At the hybrid DFT (HSE06) level, SrBi₂O₄ (space group C2/m) shows a calculated max. energy gap near EF of 3.733 eV and a calculated ε(lowest unoccupied) − ε(highest occupied) of 3.733 eV. At the HSE12s level, potassium tritelluride (space group Pnma) shows a calculated max. energy gap near EF of 1.285 eV and a calculated ε(lowest unoccupied) − ε(highest occupied) of 1.285 eV.